1. polar orthorhombic (Pca21) HfO2 with Y on 9.38% of the cation sites and V on 9.38% of the cation sites, stress-free, one quasi-random Hf26Y3V3O64 cell, uniform polarization reversal through the tetragonal structure: r2SCAN+rVV10 (remark: not checked against measurements) switching barrier 45.1 meV per formula unit, energy of the reversed state relative to the start, with the dopants left in place 8.2 meV per formula unit, spontaneous polarization (half the charge switched along c) 40.3 μC/cm²
2. HF-dosed β-Si3N4(0001) with 6.0 nm⁻² NH2 and 6.0 nm⁻² NH, at HF coverage 0.7 nm⁻², A = 1.50 nm² per surface cell: r2SCAN+rVV10 shift of the vacuum level from the unmodified surface (against the potential deep in the slab) 0.26 eV
3. amorphous Ga-Zn oxide (Ga:Zn = 5:1), O atom (bonded to 3 Ga; 2.72 Å from the defect) at an O vacancy (charge 0; the missing O was bonded to 3 Ga; nearest metals Ga at 1.5 Å, Ga at 1.7 Å, Ga at 2.9 Å, Ga at 3.0 Å and Zn at 3.5 Å): LAK on r2SCAN geometries (remark: such values missed their lab check; a learned potential made the glass) quadrupole coupling C_Q of ¹⁷O 5.98 MHz
4. the gas-phase abstraction Si(CH3)3(N(CH3)2) + F → Si(CH3)3(N(CH2)(CH3)) + HF: PBE0-D3(BJ)//ωB97X-D3(BJ) reaction enthalpy at 298 K -184.3 kJ/mol
5. zinc blende AlAs (#216), point defect P_i, defect charge of -1: DFT (PBEsol) (remark: from a small supercell, whose images affect the defect strongly) distance from P to Al (the nearest Al) 2.27 Å, stretching force constant between P and Al (the nearest Al) 9.3 eV/Å², distance from P to As (the nearest As) 2.37 Å, stretching force constant between P and As (the nearest As) 7.9 eV/Å², distance from P to Al (the 2nd to 3rd nearest Al) 2.42 Å, stretching force constant between P and Al (the 2nd to 3rd nearest Al) 4.4 eV/Å²
6. bare Ir(111), band of the symmetric Ir-C stretch of C bonded to three Ir and O (mixed with the skeletal bend at Ir bonded to C and 9 Ir; skeletal bend at Ir bonded to C, Co and 9 Ir; one mode per cell) at the reacting site after the step CoCp(CO)2 → Co(C5H5)(CO)* + CO*, 1.0 nm² cell: DFT (PBEsol) (remark: not checked against measurements; the product may have lower forms) infrared intensity (per cell, field normal to the surface) 0.1 km/mol
7. c-In2O3, Zn_In–F_O center, charge +1, spin 1/2, on the In site with 6 O at a mean 2.19 Å, about C1 symmetry, nucleus: In with 6 O at 2.12 to 2.39 Å, 4.78 Å from the atom with the most spin: HSE06 hybrid DFT (remark: the isotropic part lacks core polarization) isotropic ¹¹⁵In hyperfine coupling a -165 MHz, axial ¹¹⁵In hyperfine coupling b (A∥ = a + 2b) 1.95 MHz
8. tetragonal (P42/nmc) phase of Hf0.75Zr0.25O2 doped with Y on 12.5% of cation sites, with 3.12% of the O sites vacant for charge compensation, zero pressure, one Hf21Zr7Y4O62 SQS: r2SCAN+rVV10 density 8.915 g/cm³, effective polar phonon frequency 225 cm-1